Calculated properties

gaseous AsCl2(OH)
functional: PBE0-D3(BJ)
permanent electric dipole moment: 0.76 D
orbital energy of the HOMO: -8.70 eV
theoretical ΔE_HOMO-LUMO: 7.14 eV
ZPE: 43.0 kJ mol⁻¹
standard molar entropy S°_m(298 K): 331 J/(mol K)
harmonic frequency of the mode with the highest IR intensity: 381 1/cm

gaseous HfCl3Br, name: bromotrichlorohafnium
functional: ωB97M-V without VV10//ωB97X-D3(BJ)
permanent electric dipole moment: 0.11 D

gaseous GaCl2(NEt2), name: dichloro(diethylamido)gallium
functional: ωB97M-V without VV10//ωB97X-D3(BJ)
permanent electric dipole moment: 2.85 D

gaseous TiCl2(OH), name: dichloro(hydroxo)titanium
functional: ωB97M-V without VV10//ωB97X-D3(BJ)
permanent electric dipole moment: 3.04 D